Simulation summary

crystal  case  functional  remark  result
amorphous indium-gallium oxide (1:5 In:Ga)  O atom (bonded to 2 In and 2 Ga; 3.28 Å from the defect) at an O vacancy (charge 0; the missing O was bonded to 3 Ga; nearest metals Ga at 1.4 Å, Ga at 1.8 Å, Ga at 2.2 Å, Ga at 3.4 Å and Ga at 3.4 Å)  r2SCAN  such values missed their lab check; a learned potential made the glass  quadrupole coupling C_Q of ¹⁷O -2.12 MHz; field-gradient asymmetry η 0.67
amorphous indium-gallium oxide (1:2 In:Ga)  O atom (bonded to 1 In and 2 Ga; 3.16 Å from the defect) (the lower in coupling of 2 such) at interstitial H (charge +1; as a hydroxyl; nearest metals Ga at 2.5 Å, In at 2.9 Å, In at 2.9 Å, Ga at 3.0 Å and Ga at 3.2 Å)  LAK on r²SCAN geometries  such values missed their lab check; a learned potential made the glass; the structure isn't a minimum in HSE06; the sign means little, as η is near 1  quadrupole coupling C_Q of ¹⁷O -4.37 MHz
amorphous gallium-zinc oxide (2:1 Ga:Zn)  O atom (bonded to 2 Ga and 1 Zn; 3.93 Å from the defect) at interstitial H (charge -1; as a hydroxyl; nearest metals Ga at 2.3 Å, Zn at 2.4 Å, Ga at 2.5 Å, Ga at 2.5 Å and Zn at 2.7 Å)  r2SCAN  such values missed their lab check; a learned potential made the glass; metals trap two of the electrons; includes a lasting rearrangement of the glass  quadrupole coupling C_Q of ¹⁷O 5.74 MHz; field-gradient asymmetry η 0.28
amorphous indium-zinc oxide (1:1 In:Zn)  O atom (neighbours Zn at 1.94 Å (which has 4 O), Zn at 2.02 Å (4 O), In at 2.17 Å (6 O), In at 2.47 Å (4 O); 3.9 Å from the defect) at an O vacancy holding one H (charge -1; as H on metal; the missing O was bonded to 1 In and 2 Zn; nearest metals Zn at 1.7 Å, In at 1.9 Å, Zn at 2.0 Å, Zn at 3.1 Å and Zn at 3.4 Å)  HSE06 on r²SCAN geometries  such values missed their lab check; a learned potential made the glass; it may ionize in a larger cell; metals trap two of the electrons, and in HSE06 such forms are almost never as stable as charge +1  quadrupole coupling C_Q of ¹⁷O -2.68 MHz; field-gradient asymmetry η 0.58
amorphous gallium-zinc oxide (5:1 Ga:Zn)  O atom (bonded to 3 Ga; 1.90 Å from the defect) at an O vacancy (charge +2; the missing O was bonded to 3 Ga; nearest metals Ga at 1.5 Å, Ga at 2.0 Å, Ga at 2.8 Å, Ga at 3.0 Å and Ga at 3.4 Å)  HSE06 on r²SCAN geometries  such values missed their lab check; a learned potential made the glass  quadrupole coupling C_Q of ¹⁷O 4.60 MHz
amorphous In-Ga-Zn oxide (In:Ga:Zn = 2:3:1)  O atom (bonded to 1 In and 2 Ga; 2.73 Å from the defect) (the lower in coupling of 2 such) at an O vacancy holding two H (charge +2; as one H on metal and a hydroxyl; the missing O was bonded to 1 In, 2 Ga and 1 Zn; nearest metals Ga at 1.8 Å, Ga at 2.3 Å, In at 2.4 Å, Zn at 2.8 Å and Ga at 3.4 Å)  HSE06 on r²SCAN geometries  such values missed their lab check; a learned potential made the glass  quadrupole coupling C_Q of ¹⁷O 3.72 MHz
amorphous gallium-zinc oxide (1:2 Ga:Zn)  O atom (bonded to 4 Zn; 3.93 Å from the defect) at interstitial H (charge -1; as H on metal; nearest metals Ga at 1.6 Å, Zn at 1.7 Å, Zn at 2.8 Å, Ga at 3.1 Å and Zn at 3.4 Å)  LAK on r²SCAN geometries  such values missed their lab check; a learned potential made the glass; usually not the lowest form at this charge; includes a lasting rearrangement of the glass  quadrupole coupling C_Q of ¹⁷O -1.48 MHz
amorphous InGaZnO4 (a-InGaZnO4)  O atom (bonded to 1 In, 1 Ga and 1 Zn; 2.84 Å from the defect) at an O vacancy with one H 3.5 Å away (charge -1; as H on metal; the missing O was bonded to 3 In and 1 Zn; the metals nearest to the vacant site are Zn at 1.5 Å, Zn at 1.7 Å, Zn at 1.8 Å, Zn at 2.4 Å and Zn at 3.2 Å)  LAK on r²SCAN geometries  such values missed their lab check; a learned potential made the glass; metals trap two of the electrons, and in HSE06 such forms are almost never as stable as charge +1; includes a lasting rearrangement of the glass  quadrupole coupling C_Q of ¹⁷O -3.56 MHz
a-In–Ga–Zn–O with cation ratio In:Ga:Zn = 1:3:2  O atom (bonded to 1 Ga and 3 Zn; 3.01 Å from the defect) at an O vacancy with one H 2.1 Å away (charge -1; as H on metal; the missing O was bonded to 1 In, 1 Ga and 1 Zn; the metals nearest to the vacant site are Zn at 1.5 Å, Ga at 1.6 Å, In at 2.4 Å, Ga at 3.1 Å and Zn at 3.3 Å)  r2SCAN  such values missed their lab check; a learned potential made the glass; the structure isn't a minimum in HSE06; metals trap two of the electrons, and in HSE06 such forms are almost never as stable as charge +1  quadrupole coupling C_Q of ¹⁷O -3.47 MHz; field-gradient asymmetry η 0.75
amorphous indium-zinc oxide (1:3 In:Zn)  O atom (bonded to 1 In and 2 Zn; 1.62 Å from the defect) at interstitial H (charge -1; as a hydroxyl; nearest metals Zn at 2.3 Å, Zn at 2.4 Å, Zn at 2.4 Å, In at 2.7 Å and Zn at 2.8 Å)  LAK on r²SCAN geometries  such values missed their lab check; a learned potential made the glass; it may ionize in a larger cell; metals trap two of the electrons, and in HSE06 such forms are almost never as stable as charge +1; includes a lasting rearrangement of the glass  quadrupole coupling C_Q of ¹⁷O 2.57 MHz
amorphous gallium-zinc oxide (1:1 Ga:Zn)  O atom (bonded to 2 Ga and 1 Zn at 1.84 to 1.91 Å), undefected host, quenched structure no. 3  r²SCAN with semicore states  such values missed their lab check; a learned potential made the glass  quadrupole coupling C_Q of ¹⁷O 5.98 MHz
a-In–Ga–Zn–O with cation ratio In:Ga:Zn = 1:4:1  O atom (bonded to 1 In and 2 Ga; 3.46 Å from the defect) at an O vacancy holding one H (charge -1; as H on metal; the missing O was bonded to 2 Ga and 1 Zn; nearest metals Ga at 1.3 Å, Ga at 1.7 Å, Zn at 2.1 Å, Ga at 3.0 Å and Ga at 3.5 Å)  HSE06 on r²SCAN geometries  such values missed their lab check; a learned potential made the glass; metals trap two of the electrons, and in HSE06 such forms are almost never as stable as charge +1  quadrupole coupling C_Q of ¹⁷O 5.43 MHz
amorphous indium-zinc oxide (2:1 In:Zn)  O atom (bonded to 4 In; 3.02 Å from the defect) at interstitial H (charge -1; as a hydroxyl; nearest metals Zn at 2.2 Å, In at 2.3 Å, In at 2.4 Å, In at 2.6 Å and Zn at 2.7 Å)  LAK on r²SCAN geometries  such values missed their lab check; a learned potential made the glass; it may ionize in a larger cell; metals trap two of the electrons, and in HSE06 such forms are almost never as stable as charge +1; includes a lasting rearrangement of the glass  quadrupole coupling C_Q of ¹⁷O 2.97 MHz
amorphous indium-zinc oxide (1:2 In:Zn)  O atom (bonded to 3 In and 1 Zn at 1.94 to 2.28 Å), undefected host, quenched structure no. 5  r²SCAN with semicore states  such values missed their lab check; a learned potential made the glass  quadrupole coupling C_Q of ¹⁷O -2.96 MHz
amorphous In2O3 (a-In2O3)  O atom (bonded to 4 In; to 3 In without the defect; 2.45 Å from the defect) at an O vacancy holding one H (charge -1; as H on metal; the missing O was bonded to 3 In; nearest metals In at 1.7 Å, In at 1.9 Å, In at 2.2 Å, In at 3.3 Å and In at 3.7 Å)  r2SCAN  such values missed their lab check; a learned potential made the glass; the structure isn't a minimum in HSE06; it may ionize in a larger cell; metals trap two of the electrons, and in HSE06 such forms are almost never as stable as charge +1  quadrupole coupling C_Q of ¹⁷O 2.87 MHz; field-gradient asymmetry η 0.51
amorphous In-Ga-Zn oxide (In:Ga:Zn = 3:2:1)  O atom (bonded to 2 In and 1 Ga; 3.84 Å from the defect) at interstitial H (charge -1; as H on metal; nearest metals In at 1.8 Å, In at 1.9 Å, Zn at 3.0 Å, In at 3.2 Å and Ga at 3.2 Å)  LAK on r²SCAN geometries  such values missed their lab check; a learned potential made the glass; usually not the lowest form at this charge; includes a lasting rearrangement of the glass  quadrupole coupling C_Q of ¹⁷O 2.58 MHz